Simulation summary

scheelite-type ZnSrF4, hole-type charge carriers | HSE06 with spin–orbit coupling (remark: The holes are so heavy that they may hop rather than move in bands, which the calculation assumes) | absolute Seebeck coefficient S(T = 600 K) at doping level N = 1e+18 cm⁻³: 810 μV K⁻¹ | absolute Seebeck coefficient S(T = 600 K) at doping level N = 1e+19 cm⁻³: 612 μV K⁻¹ | absolute Seebeck coefficient S(T = 600 K) at doping level N = 1e+20 cm⁻³: 415 μV K⁻¹ | absolute Seebeck coefficient S(T = 600 K) at doping level N = 1e+21 cm⁻³: 226 μV K⁻¹
ZnAg2SiTe4 (space group I-4), free carriers (electrons) | HSE06 with spin–orbit coupling | absolute Seebeck coefficient S(T = 600 K) at doping level N = 1e+18 cm⁻³: -462 μV K⁻¹ | absolute Seebeck coefficient S(T = 600 K) at doping level N = 1e+19 cm⁻³: -283 μV K⁻¹ | absolute Seebeck coefficient S(T = 600 K) at doping level N = 1e+20 cm⁻³: -147 μV K⁻¹ | absolute Seebeck coefficient S(T = 600 K) at doping level N = 1e+21 cm⁻³: -64 μV K⁻¹
β-BaB2O4, hole-type charge carriers | HSE06 with spin–orbit coupling (remark: The holes are so heavy that they may hop rather than move in bands, which the calculation assumes) | absolute Seebeck coefficient S(T = 600 K) at doping level N = 1e+18 cm⁻³: 761 μV K⁻¹ | absolute Seebeck coefficient S(T = 600 K) at doping level N = 1e+19 cm⁻³: 562 μV K⁻¹ | absolute Seebeck coefficient S(T = 600 K) at doping level N = 1e+20 cm⁻³: 363 μV K⁻¹ | absolute Seebeck coefficient S(T = 600 K) at doping level N = 1e+21 cm⁻³: 160 μV K⁻¹
In6PtSi2O9 (space group Fm-3m), free carriers (electrons) | r2SCAN with spin–orbit coupling | absolute Seebeck coefficient S(T = 600 K) at doping level N = 1e+18 cm⁻³: -563 μV K⁻¹ | absolute Seebeck coefficient S(T = 600 K) at doping level N = 1e+19 cm⁻³: -366 μV K⁻¹ | absolute Seebeck coefficient S(T = 600 K) at doping level N = 1e+20 cm⁻³: -180 μV K⁻¹ | absolute Seebeck coefficient S(T = 600 K) at doping level N = 1e+21 cm⁻³: -55 μV K⁻¹
Ag2GeTeO6 (space group R3), free carriers (electrons) | r2SCAN with spin–orbit coupling (remark: The undoped crystal's own electrons and holes change the coefficient by 10 μV/K or more up to 10¹⁸ per cm³ at 900 K, and the second set's often at heavier doping and lower temperature too. Those values hang on the gap, and on giving electrons and holes the same relaxation time. r2SCAN usually makes a gap too narrow. HSE06 gives these bands a gap of 1.97 eV) | absolute Seebeck coefficient S(T = 600 K) at doping level N = 1e+18 cm⁻³: -420 μV K⁻¹ | absolute Seebeck coefficient S(T = 600 K) at doping level N = 1e+19 cm⁻³: -229 μV K⁻¹ | absolute Seebeck coefficient S(T = 600 K) at doping level N = 1e+20 cm⁻³: -79 μV K⁻¹
PtCaSi3 (space group I4mm), hole-type charge carriers | r2SCAN with spin–orbit coupling (remark: The undoped crystal's own electrons and holes change the coefficient by 10 μV/K or more up to 10²¹ per cm³ at 300 K, up to 10²¹ at 600 K and up to 10²¹ at 900 K, and the second set's often at heavier doping and lower temperature too. Those values, of which some even have their sign reversed, hang on the overlap, and on giving electrons and holes the same relaxation time) | absolute Seebeck coefficient S(T = 600 K) at doping level N = 1e+18 cm⁻³: -2 μV K⁻¹ | absolute Seebeck coefficient S(T = 600 K) at doping level N = 1e+19 cm⁻³: -2 μV K⁻¹ | absolute Seebeck coefficient S(T = 600 K) at doping level N = 1e+20 cm⁻³: -2 μV K⁻¹ | absolute Seebeck coefficient S(T = 600 K) at doping level N = 1e+21 cm⁻³: -2 μV K⁻¹
Cs2NaYCl6 (space group Fm-3m), electrons | r2SCAN with spin–orbit coupling | absolute Seebeck coefficient S(T = 600 K) at doping level N = 1e+18 cm⁻³: -757 μV K⁻¹ | absolute Seebeck coefficient S(T = 600 K) at doping level N = 1e+19 cm⁻³: -559 μV K⁻¹ | absolute Seebeck coefficient S(T = 600 K) at doping level N = 1e+20 cm⁻³: -362 μV K⁻¹ | absolute Seebeck coefficient S(T = 600 K) at doping level N = 1e+21 cm⁻³: -174 μV K⁻¹
ZrCaGe2O7 (space group C2), free carriers (electrons) | HSE06 with spin–orbit coupling | absolute Seebeck coefficient S(T = 600 K) at doping level N = 1e+18 cm⁻³: -495 μV K⁻¹ | absolute Seebeck coefficient S(T = 600 K) at doping level N = 1e+19 cm⁻³: -299 μV K⁻¹ | absolute Seebeck coefficient S(T = 600 K) at doping level N = 1e+20 cm⁻³: -126 μV K⁻¹ | absolute Seebeck coefficient S(T = 600 K) at doping level N = 1e+21 cm⁻³: -44 μV K⁻¹
Cu3PSe4 (space group I-42m), free carriers (electrons) | HSE06 with spin–orbit coupling | absolute Seebeck coefficient S(T = 600 K) at doping level N = 1e+18 cm⁻³: -544 μV K⁻¹ | absolute Seebeck coefficient S(T = 600 K) at doping level N = 1e+19 cm⁻³: -348 μV K⁻¹ | absolute Seebeck coefficient S(T = 600 K) at doping level N = 1e+20 cm⁻³: -168 μV K⁻¹ | absolute Seebeck coefficient S(T = 600 K) at doping level N = 1e+21 cm⁻³: -64 μV K⁻¹
Y2Se3 (space group C2/m), hole-type charge carriers | r2SCAN with spin–orbit coupling | absolute Seebeck coefficient S(T = 600 K) at doping level N = 1e+18 cm⁻³: 578 μV K⁻¹ | absolute Seebeck coefficient S(T = 600 K) at doping level N = 1e+19 cm⁻³: 381 μV K⁻¹ | absolute Seebeck coefficient S(T = 600 K) at doping level N = 1e+20 cm⁻³: 198 μV K⁻¹ | absolute Seebeck coefficient S(T = 600 K) at doping level N = 1e+21 cm⁻³: 71 μV K⁻¹
ReRbO4 (space group I41/a), free carriers (electrons) | r2SCAN with spin–orbit coupling | absolute Seebeck coefficient S(T = 600 K) at doping level N = 1e+18 cm⁻³: -752 μV K⁻¹ | absolute Seebeck coefficient S(T = 600 K) at doping level N = 1e+19 cm⁻³: -553 μV K⁻¹ | absolute Seebeck coefficient S(T = 600 K) at doping level N = 1e+20 cm⁻³: -357 μV K⁻¹ | absolute Seebeck coefficient S(T = 600 K) at doping level N = 1e+21 cm⁻³: -176 μV K⁻¹
SiS2 (space group P21/c), free carriers (electrons) | r2SCAN with spin–orbit coupling | absolute Seebeck coefficient S(T = 600 K) at doping level N = 1e+18 cm⁻³: -569 μV K⁻¹ | absolute Seebeck coefficient S(T = 600 K) at doping level N = 1e+19 cm⁻³: -375 μV K⁻¹ | absolute Seebeck coefficient S(T = 600 K) at doping level N = 1e+20 cm⁻³: -210 μV K⁻¹ | absolute Seebeck coefficient S(T = 600 K) at doping level N = 1e+21 cm⁻³: -109 μV K⁻¹
ordered Mg0.75Zn0.25Te (space group P-43m), hole-type charge carriers | r2SCAN with spin–orbit coupling | absolute Seebeck coefficient S(T = 600 K) at doping level N = 1e+18 cm⁻³: 626 μV K⁻¹ | absolute Seebeck coefficient S(T = 600 K) at doping level N = 1e+19 cm⁻³: 428 μV K⁻¹ | absolute Seebeck coefficient S(T = 600 K) at doping level N = 1e+20 cm⁻³: 237 μV K⁻¹ | absolute Seebeck coefficient S(T = 600 K) at doping level N = 1e+21 cm⁻³: 90 μV K⁻¹
Sr3Sc4O9 (space group R3), electrons | r2SCAN with spin–orbit coupling | absolute Seebeck coefficient S(T = 600 K) at doping level N = 1e+18 cm⁻³: -748 μV K⁻¹ | absolute Seebeck coefficient S(T = 600 K) at doping level N = 1e+19 cm⁻³: -550 μV K⁻¹ | absolute Seebeck coefficient S(T = 600 K) at doping level N = 1e+20 cm⁻³: -353 μV K⁻¹ | absolute Seebeck coefficient S(T = 600 K) at doping level N = 1e+21 cm⁻³: -161 μV K⁻¹
Pb2O5Se (space group C2/m), hole-type charge carriers | r2SCAN with spin–orbit coupling | absolute Seebeck coefficient S(T = 600 K) at doping level N = 1e+18 cm⁻³: 735 μV K⁻¹ | absolute Seebeck coefficient S(T = 600 K) at doping level N = 1e+19 cm⁻³: 537 μV K⁻¹ | absolute Seebeck coefficient S(T = 600 K) at doping level N = 1e+20 cm⁻³: 341 μV K⁻¹ | absolute Seebeck coefficient S(T = 600 K) at doping level N = 1e+21 cm⁻³: 162 μV K⁻¹
Ba2GeSe2S2 (space group P21/m), free carriers (electrons) | r2SCAN with spin–orbit coupling | absolute Seebeck coefficient S(T = 600 K) at doping level N = 1e+18 cm⁻³: -570 μV K⁻¹ | absolute Seebeck coefficient S(T = 600 K) at doping level N = 1e+19 cm⁻³: -374 μV K⁻¹ | absolute Seebeck coefficient S(T = 600 K) at doping level N = 1e+20 cm⁻³: -194 μV K⁻¹ | absolute Seebeck coefficient S(T = 600 K) at doping level N = 1e+21 cm⁻³: -67 μV K⁻¹
GaPt2Hf2Sb (space group I-42d), free carriers (electrons) | HSE06 with spin–orbit coupling | absolute Seebeck coefficient S(T = 600 K) at doping level N = 1e+18 cm⁻³: -643 μV K⁻¹ | absolute Seebeck coefficient S(T = 600 K) at doping level N = 1e+19 cm⁻³: -446 μV K⁻¹ | absolute Seebeck coefficient S(T = 600 K) at doping level N = 1e+20 cm⁻³: -257 μV K⁻¹ | absolute Seebeck coefficient S(T = 600 K) at doping level N = 1e+21 cm⁻³: -97 μV K⁻¹
RbH2PO2 (space group Pnma), hole-type charge carriers | r2SCAN with spin–orbit coupling (remark: The holes are so heavy that they may hop rather than move in bands, which the calculation assumes) | absolute Seebeck coefficient S(T = 600 K) at doping level N = 1e+18 cm⁻³: 806 μV K⁻¹ | absolute Seebeck coefficient S(T = 600 K) at doping level N = 1e+19 cm⁻³: 607 μV K⁻¹ | absolute Seebeck coefficient S(T = 600 K) at doping level N = 1e+20 cm⁻³: 408 μV K⁻¹ | absolute Seebeck coefficient S(T = 600 K) at doping level N = 1e+21 cm⁻³: 205 μV K⁻¹
ThPtSn (space group F-43m), electrons | HSE06 with spin–orbit coupling | absolute Seebeck coefficient S(T = 600 K) at doping level N = 1e+18 cm⁻³: -661 μV K⁻¹ | absolute Seebeck coefficient S(T = 600 K) at doping level N = 1e+19 cm⁻³: -463 μV K⁻¹ | absolute Seebeck coefficient S(T = 600 K) at doping level N = 1e+20 cm⁻³: -270 μV K⁻¹ | absolute Seebeck coefficient S(T = 600 K) at doping level N = 1e+21 cm⁻³: -104 μV K⁻¹
HgCu2SiTe3Se (space group Cm), hole-type charge carriers | r2SCAN with spin–orbit coupling (remark: The undoped crystal's own electrons and holes change the coefficient by 10 μV/K or more up to 10¹⁸ per cm³ at 300 K, up to 10¹⁹ at 600 K and up to 10²⁰ at 900 K, and the second set's often at heavier doping and lower temperature too. Those values, of which some even have their sign reversed, hang on the gap, and on giving electrons and holes the same relaxation time. r2SCAN usually makes a gap too narrow. HSE06 gives these bands a gap of 0.59 eV) | absolute Seebeck coefficient S(T = 600 K) at doping level N = 1e+18 cm⁻³: -45 μV K⁻¹ | absolute Seebeck coefficient S(T = 600 K) at doping level N = 1e+19 cm⁻³: 102 μV K⁻¹ | absolute Seebeck coefficient S(T = 600 K) at doping level N = 1e+20 cm⁻³: 164 μV K⁻¹ | absolute Seebeck coefficient S(T = 600 K) at doping level N = 1e+21 cm⁻³: 84 μV K⁻¹
Al2MgTe4 (space group I-4), hole-type charge carriers | HSE06 with spin–orbit coupling | absolute Seebeck coefficient S(T = 600 K) at doping level N = 1e+18 cm⁻³: 637 μV K⁻¹ | absolute Seebeck coefficient S(T = 600 K) at doping level N = 1e+19 cm⁻³: 439 μV K⁻¹ | absolute Seebeck coefficient S(T = 600 K) at doping level N = 1e+20 cm⁻³: 247 μV K⁻¹ | absolute Seebeck coefficient S(T = 600 K) at doping level N = 1e+21 cm⁻³: 94 μV K⁻¹
Al2SbP (space group P-4m2), electrons | HSE06 with spin–orbit coupling | absolute Seebeck coefficient S(T = 600 K) at doping level N = 1e+18 cm⁻³: -478 μV K⁻¹ | absolute Seebeck coefficient S(T = 600 K) at doping level N = 1e+19 cm⁻³: -284 μV K⁻¹ | absolute Seebeck coefficient S(T = 600 K) at doping level N = 1e+20 cm⁻³: -118 μV K⁻¹
ordered W0.75Mo0.25Te1.5Se0.5 (space group P3m1), hole-type charge carriers | r2SCAN with spin–orbit coupling (remark: The undoped crystal's own electrons and holes change the coefficient by 10 μV/K or more up to 10¹⁹ per cm³ at 300 K, up to 10¹⁹ at 600 K and up to 10²⁰ at 900 K, and the second set's often at heavier doping and lower temperature too. Those values, of which some even have their sign reversed, hang on the gap, and on giving electrons and holes the same relaxation time. r2SCAN usually makes a gap too narrow. HSE06 gives these bands a gap of 0.30 eV) | absolute Seebeck coefficient S(T = 600 K) at doping level N = 1e+18 cm⁻³: -34 μV K⁻¹ | absolute Seebeck coefficient S(T = 600 K) at doping level N = 1e+19 cm⁻³: 51 μV K⁻¹ | absolute Seebeck coefficient S(T = 600 K) at doping level N = 1e+20 cm⁻³: 130 μV K⁻¹ | absolute Seebeck coefficient S(T = 600 K) at doping level N = 1e+21 cm⁻³: 63 μV K⁻¹
AgYSrS3 (space group C2/m), free carriers (electrons) | r2SCAN with spin–orbit coupling | absolute Seebeck coefficient S(T = 600 K) at doping level N = 1e+18 cm⁻³: -498 μV K⁻¹ | absolute Seebeck coefficient S(T = 600 K) at doping level N = 1e+19 cm⁻³: -303 μV K⁻¹ | absolute Seebeck coefficient S(T = 600 K) at doping level N = 1e+20 cm⁻³: -129 μV K⁻¹